Calculated properties

Formula, Case, Functional, Remark, Valence band maximum below the vacuum level [eV]
VSe2H, "sheet, two layers, parallel, Se over Se", r²SCAN+D3(BJ), -, 5.8
Sb2SSe2, atomically thin sheet, MGGAC, -, 5.7
ZrSeHI, "atomically thin sheet, parallel bilayer, Se-on-Zr stacking", vdW-DF-cx, doubtful, 2.9
SnAt2, "atomically thin sheet, 2L, θ = 180°, At atop Sn", LDA+SOC, -, 5.0
SrH2S2, atomically thin sheet, HSE12s, -, 6.1
Po2Bi2S, "sheet, two layers, parallel, Po over Bi", MS0, -, 4.8
Te2Se, "atomically thin sheet, parallel bilayer, Te-on-Se stacking", DFT-LDA, doubtful, 5.7
Pb2Bi2S5, atomically thin sheet, r²SCAN+rVV10, -, 6.3
InGaSe2, "sheet, two layers, parallel, Se over Ga", SCAN, doubtful, 5.6
Po3Bi2, "atomically thin sheet, bilayer, one layer rotated by 180°, Po over deeper-lying Po", r²SCAN+D3(BJ), doubtful, 4.8
PbAt2, "atomically thin sheet, parallel bilayer, At-on-Pb stacking", DFT-LDA, -, 6.0
BSe, "atomically thin sheet, double layer, 180° relative rotation, Se facing a hollow of the other layer", rVV10, -, 5.5
SiP, "atomically thin sheet, parallel bilayer, P-on-Si stacking", vdW-DF3-opt2, -, 5.6
ordered GeSe0.5Te0.5, atomically thin sheet, HSE06 hybrid DFT, doubtful, 4.2
MgSnSi2O6, "atomically thin sheet, parallel bilayer, Sn-on-Si stacking", DFT-LDA, doubtful, 4.1
ordered Sn0.5Ge0.5Te, atomically thin sheet, rev-vdW-DF2, doubtful, 5.0